Calculated properties

Crystal; Space group; Functional; Result
C18H18ClNOS; P-1; r2SCAN+rVV10 shifted to the HSE06 gap; "index of refraction at 40° to the b-axis for a wavelength of 589 nm 1.71; refractive index n for 589 nm light polarised normal to (001) 1.95; n(589 nm) at 29° from the a axis 2.05"
Cu3InSe4 (copper indium selenide); I-42m; r²SCAN; "nearest-neighbour Cu–Se distance 2.38 angstrom; nearest-neighbour In–Se distance 2.61 angstrom"